Computed values

Si(110), with one H on each top Si atom, etch step (*Si)(*SiH)SiF2 + HCl(g) → (*Si)SiClF2 + *SiH2 (HCl breaking the Si-Si chain bond; once the site has reacted with 1 HF), 1.25 nm² cell by r2SCAN+rVV10 → μ⊥(TS) − μ⊥(initial surface) per cell, positive toward the vacuum -0.32 e Å, TS Hirshfeld charge (reacting Cl atom) -0.17 e, TS Hirshfeld charge (reacting H atom) -0.01 e, μ⊥(products adsorbed) − μ⊥(initial surface) per cell, positive toward the vacuum -0.16 e Å
H-terminated Ge(110) (one H per surface Ge atom), etch step (*Ge)(*GeH)2GeH + HBr(g) → (*Ge)(*GeH)2GeBr + H2(g) (HBr replacing H), simulation cell of 1.36 nm² by r2SCAN+rVV10 → μ⊥(TS) − μ⊥(initial surface) per cell, positive toward the vacuum -0.63 e Å, TS Hirshfeld charge (reacting Ge atom) 0.16 e, TS Hirshfeld charge (reacting Br atom) -0.29 e, change in outward dipole moment per cell after the reaction step and removal of any gaseous product, relative to the surface before the step -0.18 e Å
NH₂/NH-terminated β-Si₃N₄(0001) (6.0 NH₂/nm², 6.0 NH/nm²), etch step (*N)2(*NH)SiBr + HF(g) + H2O(g) → (*N)2(*NH)SiF + HBr(g) + H2O(g) (HF replacing Br, with H2O as the proton's relay), simulation cell of 1.50 nm² by r2SCAN+rVV10 → change in outward dipole moment per cell after the reaction step and removal of any gaseous product, relative to the surface before the step 0.05 e Å
low-cristobalite SiO₂(101) carrying 4.9 single silanol (≡Si–OH) sites per nm², etch step (*O)3SnF + H2O(g) → (*O)2SnF(OH)···*OH (H2O adding across the Sn-O back bond; Sn in place of the reacting Si atom), simulation cell of 1.63 nm² by r2SCAN+rVV10 → μ⊥(products adsorbed) − μ⊥(initial surface) per cell, positive toward the vacuum 0.09 e Å